When a surface Pd atom (bonded to 9 Pd, and to O of the adsorbate; 0.1 Å above the adsorbate-free surface's top heavy atom) beside intact adsorbed acetic acid on bare Pd(111) (coverage 0.95 per nm²) is calculated with r2SCAN+rVV10, the shortest bond length Pd-Pd is 2.77 Å, the longest bond length Pd-Pd is 2.81 Å and the bond length Pd-O (to the adsorbate) is 2.18 Å.

We ran r2SCAN+rVV10 on a freestanding HfO$_{2}$ membrane with (001) faces and 6 cation layers, derived from the tetragonal P42/nmc polymorph (indexed on a 3.6 × 3.6 × 5.2 Å cell, with 1 × (O replaced by 2 Cl) on each face per 25 Å² cell) (remark: not checked against measurements; it may have no barrier to the lower form; only metastable) and found that its surface energy (mean of both faces, relative to the crystal and free HCl and H2O at 0 K) is 1.54 J/m2, its energy relative to the bulk monoclinic (P21/c) phase and free HCl and H2O at 0 K is 536.4 meV per cation, its energy above the lowest structure found for this film is 235 meV per cation and its magnitude of the difference between its faces' vacuum levels is 0.00 eV.

When one impact of a neutral 25 eV Ar atom on (100) face of MgO with no adsorbed species (incident along the normal, aimed at a point 0.1 Å from the highest Mg atom, on a line that passes 0.10 Å from Mg at the top and 0.09 Å from O 2.1 Å below the top, slab at 0 K, depths below the host's highest atom, negative above it) is calculated with r2SCAN molecular dynamics (remark: the total energy wasn't well conserved; one trajectory, not a mean), the gain in potential energy (at 1.2 fs) is -0.03 eV, the gain in potential energy (at 7.1 fs) is -0.05 eV, the gain in potential energy (at 13 fs) is 0.00 eV, the gain in potential energy (at 18.9 fs) is 0.90 eV, the gain in potential energy (at 25.3 fs) is 9.10 eV and the gain in potential energy (at 26.8 fs) is 11.26 eV.

When an extra iridium atom in H-free silicon oxycarbide glass containing 9% C (charge 0, mean over cells) is calculated with r2SCAN (remark: the glass is a bond-switching model), the Bader charge of Ir (at the transition state of migration) is -0.25 e, the net spin moment (at the transition state of migration) is 1 μB, the distance from Ir to its nearest atom (at the transition state of migration) is 1.97 Å and the strain energy of the glass (at the transition state of migration) is 3.66 eV.

When amorphous Mo$_{2}$C with one Mo atom replaced by B (mean over sites) is calculated with RPBE on r2SCAN geometries (remark: not checked against measurements; a learned potential made the glass; some hops differ from the host atom's; only 2 sites gave a value; sites were chosen for an easy hop of the host's atom), the binding energy to a neighbouring Mo vacancy (positive if they attract) is 0.15 eV and the activation energy of the vacancy hop relative to Mo's own (barrier difference less binding) is 0.20 eV.

When atomic O adsorbed on Rh(111) precovered with 1.9 (MeCp) per nm² (1.57 nm² cell) is calculated with RPBE//rev-vdW-DF2 (remark: the same calculation in rev-vdW-DF2 missed its lab check on clean surfaces), the formation energy (against H2O(g) and H2(g)) is 0.57 eV.

When an F atom (bonded to C; one of 2 alike) of intact adsorbed CF2 on a-Al$_{2}$O$_{3}$ (7.2 F/nm²) (coverage 0.90 per nm²) is calculated with r2SCAN on r2SCAN+rVV10 geometries (remark: one small patch, and a learned potential made the glass; the surface is metastable, as it has a lower form; at best metastable, as a reacted form is lower; less sure, as electrons probably drifted into a level that the hole pulls down), the Bader charge of F (with the core hole, counting its charge) is 0.07 e and the adsorbate's gain of Bader electrons with the core hole (which overstates the charge transfer) is 0.44.

When a Zn atom (bonded to 3 O; to 4 O without the defect; 1.84 Å from the defect) at an O vacancy (charge 0; the missing O was bonded to 1 In and 2 Zn; nearest metals Zn at 1.8 Å, In at 1.8 Å, Zn at 1.8 Å, In at 3.4 Å and In at 3.4 Å) in amorphous In-Ga-Zn oxide (In:Ga:Zn = 1:3:2) is calculated with r2SCAN (remark: not checked against measurements; a learned potential made the glass; with the core hole its sign may differ), the initial-state Zn 1s binding-energy shift (relative to its element's mean in the defect-free film) is 0.55 eV and the initial-state Zn 1s binding-energy shift (relative to the same atom without the defect) is 0.94 eV.